Computed values

Ca4N2S in Cmcm was studied in an estimate of the branch point (r2SCAN+rVV10), where its branch-point energy EBP above the valence-band edge equals 0.97 eV.